Computed values

compound & space group & method & remark & result \\
\hline
MoWS$_{2}$Se$_{2}$ & P3m1, no. 156 & r2SCAN+D3(BJ) & - & volume 19.1 Å³/atom \\
Pb3SnCd2S6 & P-3m1 & MACE-MPA-0 (machine-learned potential) & - & incompressibility 58 GPa \\
La3SiN & Cmcm & MACE-MPA-0 (machine-learned potential) & doubtful: it relaxed to a cell whose proportions differ from the given one's by over 8% & formation energy per atom -0.87 eV atom⁻¹ \\
In$_{6}$PAs$_{2}$Sb$_{3}$ & Cm, no. 8 & vdW-DF-cx & - & calculated band gap E$_{g}$ 0.00 eV \\
Ni$_{3}$Al$_{3}$Co$_{2}$ & Pm, no. 6 & r2SCAN meta-GGA & - & formation energy per atom -0.36 eV atom⁻¹ \\
Ag$_{3}$K$_{2}$RbC$_{6}$ & C2/m, no. 12 & HSE06 hybrid DFT & - & calculated band gap E$_{g}$ 3.55 eV \\
C$_{22}$H$_{14}$N$_{2}$O$_{2}$S & C2/c, no. 15 & HSE06+D3(BJ) & - & calculated lowest direct bandgap 2.475 eV \\
Fe$_{2}$Ba$_{2}$OSe$_{2}$Br$_{2}$ & I4/mmm, no. 139 & HSE06 hybrid DFT & - & net magnetic moment μ 0.89 μB/atom \\